First-principles data

HfTaSSe$_{3}$ [P3m1, trigonal], point defect V$_\text{S}^{0}$, 24-atom supercell by r2SCAN+D3(BJ) => mean outward displacement of first-shell atoms from the defect site 0.418 Å, largest displacement of a host atom 0.455 Å
CaRuPb$_{2}$O$_{6}$ [P2$_{1}$/c, monoclinic], point defect V$_\text{Pb}^{0}$, 40-atom supercell by DFT (PBEsol) => mean outward displacement of first-shell atoms from the defect site 0.181 Å, largest displacement of a host atom 0.272 Å
TiNiGa [P$\bar{6}$2m, hexagonal], (10$\bar{1}$0) face, 11.6 Å thick film by DFT (PBEsol) => electron work function 4.33 eV
Y$_{2}$ZnGeN$_{4}$ [Pm, monoclinic], point defect S$_\text{N}$ (next to 2 Ge), substitution level 1/16 by r2SCAN meta-GGA => unit-cell parameter a 5.288 Å, lattice constant b 3.598 Å, lattice constant c 6.748 Å, doped-site bond distance d$_{avg}$, averaged over the 2 nearest neighbours 2.591 Å, volume change per atom 2.435 %
Nb2RuB2 [P4/mnc], Ga substituting for B, 1 in 16 by HSE06 hybrid DFT => substitutional energy 2.18 eV
Mg$_{3}$CdZn$_{4}$O$_{8}$ [P3m1, trigonal] by r2SCAN meta-GGA => unit-cell parameter a 3.279 Å, lattice constant c 21.16 Å
LaYAu2Ge2 [Imm2] by DFT (PBEsol) => density of states within about 0.4 eV of the Fermi energy 0.470 states/eV per atom
14H-PbI$_{2}$ [P3m1, trigonal] by r2SCAN+rVV10+SOC => calculated bandgap energy 1.72 eV; vs expt.: PbI2 (P-3m1): band gap 2.32 eV (298 K, direct)
LuNiAl$_{2}$ [Cmcm, orthorhombic], (0 0 1) face, 6.8 Å thick film by HSE06 hybrid DFT => density of states within about 0.2 eV of the Fermi energy 0.558 states/eV per atom
CaYPt$_{2}$, (110)-oriented slab, ~10 Å thick, indexed on the ordered crystal's axes, outermost Ca replaced by Cd by r2SCAN meta-GGA (remark: doubtful) => density of states within about 0.2 eV of the Fermi energy 0.430 states/eV per atom
BaCaCdAsBi [Cmc2$_{1}$, orthorhombic], (1 0 0) face, 6.8 Å thick film by SG4 => VBM depth below vacuum 3.66 eV
Sr2AuN [R-3m] by DFT (PBEsol) (remark: doubtful) => m$_{e}$* 0.14 m_0